With r2SCAN, we obtain for Rh on Zn's site in zinc-blende ZnSe [F-43m] a Bader charge of the Rh atom (defect charge +2) of 0.41 e, a Bader charge of the Rh atom (defect charge +1) of 0.42 e, a Bader charge of the Rh atom (defect charge 0) of 0.43 e and a Bader charge of the Rh atom (defect charge -1) of 0.22 e.
Calculations on Ag-site Bi impurity at the edge dislocation (b = 1/2⟨110⟩) in Ag [Fm3̄m, #225] (b = 1/2⟨110⟩, ξ ∥ ⟨112⟩, (111) glide plane, defect repeated periodically every 9.9 Å along the line) with PBEsol yield a distance from Bi to its nearest atom (at the core) of 2.89 Å, a Löwdin charge of Bi (at the core) of -0.68 e, a distance of its best site from the core's centre of 4.8 Å and an excess Voronoi volume of its best site in the clean core of 5.6 %.
With optB88-vdW//rev-vdW-DF2, we obtain for the reaction Ru(dmbd)(CO)3* → Ru(dmbd)(CO)2* + CO* on Ru(10-15) precovered with 5.9 O per nm² (1.69 nm² cell, dmbd: 2,3-dimethylbutadiene) (remark: the same calculation in rev-vdW-DF2 missed its lab check on clean surfaces' barriers; the search may have missed a lower arrangement of the layer) an activation barrier from the adsorbed reactant of 0.12 eV and an energy of the transition state relative to the gas-phase reactant of -3.01 eV.
With r2SCAN+rVV10, we obtain for the band of the O-H stretch of weakly hydrogen-bonded OH bonded to Si (the higher in wavenumber of 2 such; one mode per cell) at the reacting site after the step O-Ru(C5H5)* + H2O + H2O → O-Ru(OH)* + CpH + H2O (earlier: RuCp2 binds at O-H and loses Cp as CpH) on α-cristobalite SiO₂(101) surface with 4.9 single silanol groups per nm² (cell area 1.6 nm²) (remark: such values missed their lab check in r2SCAN+rVV10; the product may have lower forms) a harmonic wavenumber of 3757 cm-1 and a harmonic wavenumber with D in place of H of 2736 cm-1.
Calculations on a Si atom (bonded to 3 O at 1.63 to 1.71 Å; 1.5 Å from the defect's centre; 1.1 Å into the amorphous SiO2 from the SiO2/HfO2 interface nearest the channel's upper face) at an O vacancy (charge 0; 0.6 Å into the amorphous SiO2 from the SiO2/HfO2 interface nearest the channel's upper face) in a stack of HfO2/SiO2 on Si(110) with PBEsol ΔSCF on HSE06 geometries (remark: atoms' shifts narrowly missed their lab check; one small model of the interface; the frozen core made Si's shifts 12% too large in test molecules; includes this model's interface dipole) yield a core-level Si 2p binding-energy shift (relative to the mean line inside the Si without the defect) of 1.84 eV, an initial-state part of the Si 2p shift (relative to the mean line inside the Si without the defect) of 0.50 eV and a final-state (screening) part of the Si 2p shift (relative to the mean line inside the Si without the defect) of 1.34 eV.
With harmonic transition-state theory on optB88-vdW//rev-vdW-DF2, we obtain for the reaction RhCp(CO)2* + O* → Rh(cyclo[CCHCHCHCH])(CO)2* + OH* on Rh(211) precovered with 7.9 O per nm² (surface cell area 1.78 nm²) (remark: the same calculation in rev-vdW-DF2 missed its lab check on clean surfaces' barriers; the layer rearranges into a higher form than its reference, and a lower one may exist; an adsorbate's ring lies on the surface, and has nearly left its metal; the barrier may be too high, as the path starts above the reactants' lowest state; may be too fast, as any rise to the separated fragments isn't counted) a log10 of the forward rate constant in s⁻¹ (200 °C, per site at unit coverages) of -3.3, a log10 of the forward rate constant in s⁻¹ (300 °C, per site at unit coverages) of -0.4 and a log10 of the forward rate constant in s⁻¹ (400 °C, per site at unit coverages) of 1.7.
Calculations on an O atom (bonded to 2 Ga and 1 Zn; 2.34 Å from the defect) at interstitial H (charge -1; as a hydroxyl; nearest metals Ga at 2.4 Å, Ga at 2.6 Å, Ga at 2.9 Å, Zn at 3.0 Å and Ga at 3.1 Å) in a-GaZnO (Ga:Zn = 2:1) with r2SCAN (remark: such values missed their lab check; a learned potential made the glass; metals trap two of the electrons) yield a quadrupole coupling C_Q of ¹⁷O of 4.94 MHz and a field-gradient asymmetry η of 0.33.
With transition-state theory on r2SCAN+rVV10, we obtain for the etch step *NH2 + *NH → *N + NH3(g) (NH3 forming from NH2 and a neighbouring NH; once the site has reacted with 3 HBr) on β-Si₃N₄(0001) surface without terminating groups (1.50 nm² surface cell) (remark: not checked against measurements; the initial surface may have a lower form; the products lie above the transition state; the surface is metastable, as it has a lower form) a log10 of the rate constant of crossing the barrier in s⁻¹ (25 °C) of -3.5, a log10 of the rate constant of crossing the barrier in s⁻¹ (250 °C) of 3.7 and a log10 of the rate constant of crossing the barrier in s⁻¹ (600 °C) of 7.5.
Calculations on the etch step *TiCl + HF(g) → *TiCl-F + H (on 1 O) (HF splitting its H-F bond) on chlorinated rutile TiO2(110), with 2.6 terminal Cl and 2.6 bridging Cl per nm² (1.15 nm² cell) with RPBE//r2SCAN+rVV10 (remark: not checked against measurements; a barrierless path may exist; a higher saddle may lie on the way; includes the strain of a crowded layer; sensitive to the slab's thickness; the saddle covers only a later part of the step; the saddle may be that of another motion) yield an activation barrier (from the adsorbed state) of 0.24 eV and a transition-state energy (relative to the separated reactants) of 0.01 eV.
With binary-encounter-Bethe (BEB) theory on G0W0 levels//ωB97X-D3(BJ), we obtain for gaseous Ru(CO)4(py) (name: tetracarbonyl(pyridine)ruthenium) (remark: not checked against measurements) an electron-impact ionization rate coefficient (Maxwellian electrons, kT = 2 eV) of 1.4e-15 m³/s, an electron-impact ionization rate coefficient (Maxwellian electrons, kT = 3 eV) of 8.1e-15 m³/s, an electron-impact ionization rate coefficient (Maxwellian electrons, kT = 5 eV) of 4.4e-14 m³/s and an electron-impact ionization rate coefficient (Maxwellian electrons, kT = 10 eV) of 2.1e-13 m³/s.
With r2SCAN+rVV10, we obtain for an O atom (in CH3O; bonded to C, and to C of the surface) of reacted MeOH (split into CH3O (on C) and H (on C)) on bare diamond(100), with symmetric dimers (2×1) (coverage 0.99 per nm²) (remark: other products may be lower) a bond length O-C of 1.42 Å, a bond length O-C (to the surface) of 1.39 Å and a height above the adsorbate-free surface's top heavy atom of 1.4 Å.
Calculations on the vapor-phase conversion of IrH(PF₃)₃ into IrH(C₂H₅)I(PF₃)₃ via CH₃CH₂I oxidative addition with PBE0-D3(BJ)//ωB97X-D3(BJ) (remark: the same calculation in ωB97M-V missed its lab check on transition metals' reaction enthalpies) yield a reaction enthalpy at 298 K of -137.8 kJ/mol.